First-principles data

r2SCAN+rVV10//rev-vdW-DF2 predicts that bond scission in adsorbed C2H2 to give 2 CH* on Co(0001) (remark: not checked against measurements) has a reaction energy (each species adsorbed separately) of 1.15 eV.